Computed values

As1 Ga1, N-Cu pair (NAs–CuGa), charge -2, C3v symmetry by PBEsol at r²SCAN's lattice => N–Ga separation averaged over 3 neighbours of the defect's nitrogen atom (64-site supercell, single-k-point sampling) 1.995 Å